First-principles data

We ran r2SCAN+rVV10//rev-vdW-DF2 on SiH$_2$I$_2$* → SiHI$_2$* + H* over Si-terminated CoSi$_2$(111) in the presence of 1.8 PF$_3$ per nm² (supercell area of 1.12 nm²) (remark: not checked against measurements) and found that its ΔE$_{rxn}$ (species adsorbed separately) is -1.32 eV.
When the elementary step Si$_3$H$_8$* → SiH$_3$SiH$_2$SiH$_2$* + H* at the Si/Ti-terminated (0001) surface of Ti$_5$Si$_3$ is calculated with rev-vdW-DF2 (remark: not checked against measurements; the program warned about an electronic state; an adsorbate has partly split), the ΔE$_{rxn}$ (species adsorbed separately) is -1.97 eV.
When the reaction Sn-O + HF → Sn-F + H-O of one molecule with one Sn-O bond in ZnSnO$_3$ glass (lowest obtained in a survey of bonds of the same type) is calculated with PBE0-D3(BJ) on r2SCAN+rVV10 geometries (remark: the same calculation in r2SCAN+rVV10 missed its lab check on reaction energies; a learned potential made the glass; the search is unsure in glasses with a metal; the attacked bond doesn't fully break), the energy of the product minus that of the free molecule plus the empty glass is -0.89 eV.
We ran optB88-vdW//rev-vdW-DF2 on H loss from adsorbed SiH$_2$I$_2$ to give SiHI$_2$* and H* on the Co/Si termination of CoSi(100) after preadsorption of 3.4 CO/nm² (supercell area of 1.17 nm²) (remark: not checked against measurements; an adsorbed state may be short-lived) and found that its ΔE$_{rxn}$ (species adsorbed separately) is 0.05 eV.